Calculated properties

Compound, Symmetry, System, Theory, Remark, Result
zinc telluride, "F-43m, #216", "interstitial Na at the Zn core of the 30° Shockley partial, Burgers vector 1/6⟨112⟩, line along ⟨110⟩, glide plane (111), core structure: glide set, unreconstructed, one defect per 17.3 Å of line", r²SCAN, "this method missed its lab check in Si; the core shifts or is rebuilt, so it depends on the defects' spacing; includes the potential of a charged line, which depends on the cell", "binding energy to the dislocation (positive if they attract, Fermi level at mid-gap, charge -1 at the core and +1 in the bulk) 0.39 eV; binding energy to the dislocation (positive if they attract, charge +1) -0.07 eV"
GeSe in non-crystalline form, -, "one N2 molecule, at one cell's bottleneck, in a ring of 8 Ge and 7 Se atoms, centred 2.31 Å from the nearest atom of the undisturbed glass, closest contact N to Ge 2.74 Å, at the transition state", r2SCAN+rVV10, a learned potential made the glass; bonds of the glass change; a lower path may be missing, harmonic wavenumber of the guest with the glass held still (highest mode) 2350 cm-1; harmonic wavenumber of the guest with the glass held still (2nd highest mode) 270 cm-1; harmonic wavenumber of the guest with the glass held still (3rd highest mode) 240 cm-1; harmonic wavenumber of the guest with the glass held still (4th highest mode) 180 cm-1; harmonic wavenumber of the guest with the glass held still (5th highest mode) 150 cm-1
ordered Hf0.5Zr0.5O2, "Pc, #7", "complex of a zirconium-site vacancy and tungsten substituting for hafnium, polar orthorhombic phase, Hf and Zr in alternate (001) planes, charge -3, spin 1/2, about C1 symmetry", r2SCAN on HSE06 geometries, -, net spin on all the Hf atoms 0.01 electrons; net spin on all the O atoms 0.21 electrons; net spin on all the W atoms 0.74 electrons; net spin on all the Zr atoms 0.04 electrons
isolated Ca atom dissolved in borosilicate glass (B/Si = 4/15), -, "charge +2, mean over cells", r²SCAN, not checked against measurements; the glass is a bond-switching model, barrier to migrate 10 Å from its lowest site 1.20 eV
nitrogen on the oxygen site near the interface of a-HfO2 on a-InGaZn4O7, -, "0.8 Å into the amorphous InGaZn4O7 from interface 2, at a site bonded to 1 Hf + 1 In + 2 Zn", HSE06, one site in one model; a metastable level; the glass itself may hold the carrier; includes a wider rearrangement of the stack; this method missed its lab check, transition level above valence band of amorphous InGaZn4O7 (+1/0) 2.38 eV; transition level below conduction band of amorphous InGaZn4O7 (+1/0) 0.09 eV; transition level above valence band of amorphous HfO2 (+1/0) 2.41 eV; transition level below conduction band of amorphous HfO2 (+1/0) 3.15 eV
"clean (010)-oriented NiSi surface (Pnma convention, b shorter than a and c)", -, "surface Si atom (bonded to 6 Ni and Si, and to Ti of the adsorbate; 1.4 Å below the adsorbate-free surface's top heavy atom) beside reacted TiI4 (split into I2Ti (on Ni and Si), I (on Si) and I (on Ni)), coverage 0.89 per nm²", r2SCAN+rVV10, "the thin slab distorts; the surface is metastable, as it has a lower form; other products may be lower", shortest bond length Si-Ni 2.31 Å; longest bond length Si-Ni 2.42 Å; bond length Si-Si 2.60 Å; bond length Si-Ti (to the adsorbate) 2.82 Å
alpha-cristobalite SiO2 (101) surface carrying 4.9 × 10¹⁴ single silanols/cm², -, "band of the Si-O stretch of OH bonded to In and Si (one mode per cell) at the reacting site after the step O-SiMe3* + InMe3 → O-InMe2* + SiMe4 (earlier: SiMe3(NMe2) binds at O-H and loses NMe2 as HNMe2), 1.6 nm² cell", r2SCAN+rVV10, the product may have lower forms, mean length of the stretching bonds 1.660 Å; Cartesian force constant between the bond's two atoms (along the bond) 21.0 eV/Å²
monoclinic-phase HfO2(001) capacitor with Ti3AlC(001) electrodes, -, "added C atom (bonded to 1 Al at 2.01 Å, 2 Hf at 2.11 to 2.20 Å and 2 Ti at 2.19 to 2.59 Å; 1.5 Å outside the electrode's outer plane) at C on O's site (1.5 Å outside the electrode's outer plane) in a stack", r²SCAN, one small model of the interface; atoms move off their sites; the stack's own moments are left out, Bader charge of C (ground state) -2.30 e
rutile cell of 8 TiO2 formula units with 1 Ti replaced with Ca and 1 O atom removed, -, "lowest arrangement found, stress-free, space group Cm, the ideal rutile cell's axes a ≤ b", LDA, the same calculation in r2SCAN+rVV10 missed its lab check; undoped rutile TiO2 comes out much too soft, soft-mode share of the ionic permittivity along a 0.18; soft-mode share of the ionic permittivity along b 0.18
"a-InGaZnO4 (low density, 5.53 g/cc)", -, "O atom (bonded to 2 In and 1 Zn; 3.45 Å from the defect) at an O vacancy with one H 3.2 Å away (charge -1; as H on metal; the missing O was bonded to 3 In and 1 Ga; the metals nearest to the vacant site are Zn at 1.4 Å, In at 1.8 Å, In at 2.3 Å, Ga at 3.0 Å and Ga at 3.5 Å)", HSE06 on r2SCAN geometries, "such values missed their lab check; a learned potential made the glass; metals trap two of the electrons, and in HSE06 such forms are almost never as stable as charge +1; includes a lasting rearrangement of the glass", quadrupole coupling C_Q of ¹⁷O 4.81 MHz
"cleavage of the Si–N bond of SiF2-NH in cyclic SiF2NH(SiH2NH)3, a cluster model for silicon nitride, by aqueous OH⁻", -, "3 further explicit waters, etchant at 1 mol/L, associative path", ωB97M-V/SMD//B3LYP-D4, this method missed its lab check, electronic energy of the third intermediate relative to the separated reactants (adduct) -70.0 kJ/mol; electronic energy of the fourth transition state relative to the separated reactants (Si-N breaks and H transfer) -54.9 kJ/mol; electronic energy of the product complex relative to the separated reactants -155.7 kJ/mol
tetragonal strontium titanium oxide, "I4/mcm, #140", "gold substituting for titanium, charge -3, atom: Sr with 10 O at 2.54 to 3.13 Å and 1 Au at 2.89 Å, 2.9 Å from the defect", PBEsol ΔSCF on r2SCAN geometries, "such values missed their lab check, which had only other elements", core-level Sr 3d binding-energy shift (relative to the perfect crystal) -0.36 eV
clean monoclinic HfO2(-111) surface, -, "surface Hf atom (bonded to 6 O, and to N of the adsorbate; 0.8 Å below the adsorbate-free surface's top heavy atom) beside the adsorbed product of the step SiH(NMe2)3 → SiH(NMe2)2* + NMe2*, coverage 0.76 per nm²", PBEsol ΔSCF on r2SCAN+rVV10 geometries, "its lab check passed, but had no case like this; its calibration, in a metal, may not carry over; the product may have lower forms; less sure for a transition metal in a compound", "core-level Hf 4f7/2 binding energy (from the vacuum level of the adsorbate-free surface, calibrated to one measured line) 21.01 eV"
non-crystalline In–Ga–Zn oxide with [In]:[Ga]:[Zn] = 1:2:1, -, "Ga atom (bonded to 4 O; 3.64 Å from the defect) at an O vacancy (charge +2; the missing O was bonded to 1 In and 2 Ga; nearest metals Ga at 2.1 Å, Ga at 2.3 Å, In at 3.2 Å, In at 3.4 Å and Ga at 3.5 Å)", r²SCAN, "not checked against measurements; a learned potential made the glass; the structure isn't a minimum in HSE06; includes a lasting rearrangement of the glass; without the cell's charged background, about 0.2 eV higher per unit of positive charge; with the core hole its sign may differ", initial-state Ga 1s binding-energy shift (relative to its element's mean in the defect-free film) 0.67 eV; initial-state Ga 1s binding-energy shift (relative to the same atom without the defect) 0.45 eV
ordered AlSb0.125As0.875, "F-43m, #216", "oxygen substituting for arsenic, an ordered alloy, on the 24g site with 4 Al neighbours at a mean 2.47 Å, with the pure elements as reservoirs", r2SCAN with HSE06 band edges, not checked against measurements, formation energy with Fermi level in mid gap -1.56 eV; most stable charge with Fermi level in mid gap 1 e
clean Rh(111) surface, -, "Cl atom (in Cl2MoO; bonded to Mo) of reacted MoOCl4 (split into Cl2MoO (on Rh) and 2 × Cl (on Rh)), coverage 1.01 per nm²", r2SCAN+rVV10, other products may be lower, bond length Cl-Mo 2.27 Å; height above the adsorbate-free surface's top heavy atom 3.8 Å
monolayer H-MoTe2 on a polar monolayer of CuInP2S6, -, "√3×√3 on 1×1 cells, rotated by 30°, the polar layer strained to fit, as the polar layer's dipole switches from away from H-MoTe2 to toward it", optB86b-vdW, not checked against measurements; sensitive to the choice of valence shells, change in energy -1.45 meV/Å²
"Si3≡C• dangling bond near the SiO2/4H-SiC polar-face interfaces, model 3", -, "0.8 Å into the 4H-SiC from interface 2, the C face, (000-1), of 4H-SiC against SiO2, total charge +1, reaction: C-H + H on an anion → bare C + H2", r²SCAN, one path at one site in one model; the same calculation in HSE06 missed its lab check, forward barrier 2.18 eV
gas-phase protolysis MoH2Cp2 + HN(CH3)2 → MoH(N(CH3)2)Cp2 + H2, -, -, ωB97X-D3(BJ), -, reaction entropy at 298 K and 1 bar -50.3 J/(mol K); zero-point contribution to the reaction enthalpy -21.9 kJ/mol
bare Ru(0001), -, "band of the umbrella of CH3 bonded to C (one mode per cell) at the reacting site before the step Et* + H* → C2H6 (earlier: C2H6 dissociates at a bond to H), 1.0 nm² cell", rev-vdW-DF2, not checked against measurements, "infrared intensity (per cell, field normal to the surface) 0.5 km/mol"
aqueous [WO2(H2PO4)2(OH)(H2O)]⁻, -, "distorted octahedral, singlet, ligand bound by 2 phosphoryl O, protonated at phosphoryl O ×4; ligand, in any protonation state: phosphate", ωB97M-V/SMD//B3LYP-D4 with no outer waters, -, HOMO energy -10.688 eV; LUMO energy (may be a diffuse state) 0.584 eV; continuum solvation energy -306.6 kJ/mol; dipole moment (about the center of mass) 6.92 D
gaseous ZnEt(iBu), -, name: ethyl(isobutyl)zinc, G0W0@ωB97X-D3(BJ)//ωB97X-D3(BJ), -, "binding energy of occupied level 1 (counted from the highest, with levels of like energy grouped) 8.7 eV"
"indium zinc oxide (amorphous, 5 In per 1 Zn)", -, "O atom (neighbours In at 2.08 Å (which has 4 O), In at 2.20 Å (5 O), In at 2.23 Å (5 O), In at 2.23 Å (6 O); 2.69 Å from the defect) at an O vacancy holding one H (charge +1; as H on metal; the missing O was bonded to 2 In and 2 Zn; nearest metals Zn at 1.9 Å, In at 2.2 Å, In at 2.3 Å, Zn at 2.7 Å and In at 3.8 Å)", r²SCAN, such values missed their lab check; a learned potential made the glass, quadrupole coupling C_Q of ¹⁷O 1.75 MHz; field-gradient asymmetry η 0.72
polar Pca2_1 Hf0.5Zr0.5O2(001) slab between the Ta faces of two TaN(111) electrodes shorted together, -, "8 cation planes thick, ordered alloy, rock-salt TaN strained to fit the film, abrupt single-domain model, polarization counted from cubic fluorite, with 1/2 O added and 1/2 H added for each outermost cation at its top interface, polarized away from the top interface", LDA on r2SCAN+rVV10 geometries, not checked against measurements; an electrode reconstructed; a band edge may be pinned at the Fermi level; an electrode reconstructed in the reference capacitor, shift of the top interface's electron barrier from the stoichiometric interface's -0.61 eV